Simulation summary

otherwise clean Si(001)-2×1 with an in-plane strain of +3.0%, reaction SiH2* → SiH* + H* (decomposition of an adsorbed fragment; the group's H moves to a surface Si atom that is two bonds from its site) bridging the two atoms of one dimer (Si and Si), 2.51 nm² surface cell; transition-state theory on HSE06-D3(BJ)//r2SCAN+rVV10 (remark: r2SCAN+rVV10 missed its lab check on barriers; a bare dimer is flat rather than buckled in some state; on this stretched face a flat dimer may be lower; the path was followed in a higher electronic state); log k (base 10, s⁻¹), 400 °C 4.1; log k (base 10, s⁻¹), 600 °C 6.1; log k (base 10, s⁻¹), 800 °C 7.4; log k (base 10, s⁻¹), 1000 °C 8.3
otherwise H-covered Si(001)-2×1, reaction PH2* + H* → PH* + H2(g) (elimination from an adsorbed fragment; the group's H leaves with the other site's H, and its P atom bonds to that site) at neighbouring atoms of two dimers in one row (Ge-PH2 and Ge-H), 2.36 nm² cell; transition-state theory on RPBE//r2SCAN+rVV10 (remark: not checked against measurements; a spin crossing wasn't calculated); log k (base 10, s⁻¹), 400 °C 0.4; log k (base 10, s⁻¹), 600 °C 3.8; log k (base 10, s⁻¹), 800 °C 5.9; log k (base 10, s⁻¹), 1000 °C 7.4
Ge(100)-2×1 with both atoms of every dimer capped by a single H, reaction Ge-H* + Sn(NMe2)4 → Ge-Sn(NMe2)3* + HNMe2 (ligand exchange on a hydrogen-ended surface), 1.28 nm² surface cell; transition-state theory on HSE06-D3(BJ)//r2SCAN+rVV10 (remark: not checked against measurements); common logarithm of the rate constant in s⁻¹ for the adsorbed reactant to cross the barrier at 100 °C 9.8; common logarithm of the rate constant in s⁻¹ for the adsorbed reactant to cross the barrier at 200 °C 10.4; common logarithm of the rate constant in s⁻¹ for the adsorbed reactant to cross the barrier at 300 °C 10.8; common logarithm of the rate constant in s⁻¹ for the adsorbed reactant to cross the barrier at 400 °C 11.0
(101)-oriented α-cristobalite SiO2 with 4.9 single surface silanol groups per square nanometer, etch step (*O)3SiCl + HF(g) + H2O(g) → (*O)2SiClF + *OH + H2O(g) (HF breaking the Si-O back bond, with H2O as the proton's relay), 1.63 nm² surface cell; transition-state theory on HSE06-D3(BJ)//r2SCAN+rVV10 with a CCSD(T) cluster correction (remark: r2SCAN+rVV10 missed its lab check on barriers; a higher saddle may lie on the way; a lower path may exist); log10 of the rate constant in s⁻¹ for passage from the adsorbed state through the TS at 25 °C -17.8; log10 of the rate constant in s⁻¹ for passage from the adsorbed state through the TS at 250 °C -5.1; log10 of the rate constant in s⁻¹ for passage from the adsorbed state through the TS at 600 °C 1.6